First-principles data

compound	symmetry	case	functional	result
WMo2CrN4	P3m1	-	GGA-PBEsol	average DOS within approximately ±0.4 eV of the Fermi level 0.491 states/eV per atom; G$_{H}$ 235.1 GPa; VRH-averaged elastic modulus E 585.2 GPa; elastic stiffness coefficient c$_{11}$ 665.5 GPa; elastic stiffness coefficient c$_{12}$ 214.3 GPa; elastic stiffness coefficient c$_{13}$ 218.6 GPa
TaNb2W5	I4/mmm	neutral Nb vacancy, 32-atom cell	HSE12	average DOS within approximately ±0.4 eV of the Fermi level 0.473 states/eV per atom
tetragonal SrPdZnGe$_{2}$	I-4m2, #119	Pt replacing Pd, substitution level 1/5	WC	average DOS within approximately ±0.4 eV of the Fermi level 0.334 states/eV per atom
tetragonal Zr$_{4}$TaN$_{4}$	I4/m, #87	neutral vacancy on the Ta sublattice, 36-site supercell	LDA	average DOS within approximately ±0.4 eV of the Fermi level 0.330 states/eV per atom
tetragonal YAgCu	I4mm, #107	Ca replacing Y, substitution level 1/9	r²SCAN	average DOS within approximately ±0.4 eV of the Fermi level 0.393 states/eV per atom
orthorhombic Ti$_{2}$WMoSe$_{8}$	Imm2, #44	-	TM	average DOS within approximately ±0.4 eV of the Fermi level 0.285 states/eV per atom
trigonal MoMnInC	P-3m1, #164	-	GGA-PBEsol	average DOS within approximately ±0.4 eV of the Fermi level 0.526 states/eV per atom; near-E$_{F}$ spin polarization -26.99 %; largest single-site spin moment (m$_{max}$) 2.055 Bohr magnetons
monoclinic Sr$_{6}$Zn$_{5}$Al	P2/m, #10	Pb replacing Al, substitution level 1/4	r2SCAN+rVV10	average DOS within approximately ±0.4 eV of the Fermi level 0.639 states/eV per atom
tetragonal Ca$_{2}$Pd$_{9}$Bi	P4/mmm, #123	-	HSE	average DOS within approximately ±0.4 eV of the Fermi level 0.346 states/eV per atom
monoclinic Nb$_{5}$Mo$_{7}$Pt$_{2}$Al$_{2}$	Pm, #6	-	r2SCAN+SOC	average DOS within approximately ±0.4 eV of the Fermi level 0.864 states/eV per atom
tetragonal MnNi$_{4}$Si$_{6}$	I-42m, #121	-	LDA	average DOS within approximately ±0.4 eV of the Fermi level 0.436 states/eV per atom; near-E$_{F}$ spin polarization -19.20 %; largest single-site spin moment (m$_{max}$) 3.219 Bohr magnetons
monoclinic TaMo$_{3}$S$_{4}$Te$_{4}$	Pm, #6	I replacing Te (site 3 of 4), substitution level 1/8	rVV10	average DOS within approximately ±0.4 eV of the Fermi level 0.270 states/eV per atom
Fe4Co8Si3Ge	Pm-3m	-	MS2	average DOS within approximately ±0.4 eV of the Fermi level 0.640 states/eV per atom; near-E$_{F}$ spin polarization -48.88 %; largest single-site spin moment (m$_{max}$) 2.933 Bohr magnetons
cubic Ni$_{4}$SnGeS$_{8}$	F-43m, #216	-	LDA	average DOS within approximately ±0.4 eV of the Fermi level 0.651 states/eV per atom; G$_{H}$ 15.34 GPa; VRH-averaged elastic modulus E 43.89 GPa; mixing energy relative to Ni$_{2}$GeS$_{4}$ and Ni$_{2}$SnS$_{4}$ in the Fd-3m structure 6.509 meV per atom; Poisson's ratio (Hill) 0.430
rhombohedral LaMnAl$_{3}$	R-3m, #166	Co replacing Mn, substitution level 1/7	GGA-PBEsol	average DOS within approximately ±0.4 eV of the Fermi level 0.369 states/eV per atom
rhombohedral Sc$_{3}$Hf$_{3}$Ti$_{2}$N$_{8}$	R-3m, #166	-	BLYP	average DOS within approximately ±0.4 eV of the Fermi level 0.337 states/eV per atom